rhombohedral NiAl (112̄0) surface in R3̄m, 8.2 Å film by optB88-vdW (remark: doubtful: it includes the strain energy of another functional's geometry) => surface formation energy 1.72 J/m²